Calculations on Ta2V3Ga (R-3m) with DFT-r2SCAN yield a Ta 5d orbital occupancy per atom of 4.0, a band center ε_5d − EF of occupied Ta states of -1.69 eV, a V 3d orbital occupancy per atom of 4.0, a band center ε_3d − EF of occupied V states of -1.45 eV, a Ga 4s orbital occupancy per atom of 1.1 and a band center ε_4s − EF of occupied Ga states of -7.48 eV.